DFT results

With rev-vdW-DF2, we obtain for an adlayer of MeCp on Al-terminated D023-ZrAl3(110) (slab area 1.47 × 10⁻¹⁴ cm² per cell) a work function (0.7 per nm²) of 3.95 eV, a mean Bader charge per adsorbate (0.7 per nm²) of -0.80 e, a work function (1.4 per nm²) of 3.90 eV, a mean Bader charge per adsorbate (1.4 per nm²) of -0.81 e, a work function (2.0 per nm²) of 3.82 eV and a mean Bader charge per adsorbate (2.0 per nm²) of -0.80 e.
Calculations on perovskite-type SrTiO3 in which calcium replaces 4 of the strontium atoms and zirconium replaces 4 of the titanium atoms in 8 formula units (one SQS realization, zero-stress geometry, s.g. P1) with DD-PBE0 on r²SCAN+rVV10 geometries (remark: not checked against measurements) yield a calculated band gap of 4.53 eV.